DFT results

## cubic Lu3TlC (space group Pm-3m)
rSCAN results
density of states within about 0.2 eV of the Fermi level: 0.080 states/eV per atom

## cubic CoNi (space group Pm-3m)
PBEsol results
density of states within about 0.2 eV of the Fermi level: 1.786 states/eV per atom
mean Fermi velocity: 2.193 10⁵ m/s
spin polarisation near the Fermi level: -79.67 %
largest spin moment on one atom: 1.656 μB
energy relative to the P4/mmm structure: 165.9 meV/atom
experimental value: CoNi (Fm-3m): ordered moment = 1.8 μB (for Co, neutron diffraction)